Calculations on a Zn atom (bonded to 5 O; 2.36 Å from the defect) at an O vacancy holding two H (charge +2; as one H on metal and a hydroxyl; the missing O was bonded to 4 Zn; nearest metals Zn at 1.9 Å, Zn at 1.9 Å, Zn at 2.3 Å, Zn at 2.9 Å and Zn at 3.1 Å) in amorphous Ga-Zn-O with Ga:Zn = 1:5 with r2SCAN (remark: such values missed their lab check; a learned potential made the glass) yield a zinc-67 quadrupolar coupling C_Q of -35.7 MHz and an electric-field-gradient (EFG) asymmetry η of 0.70.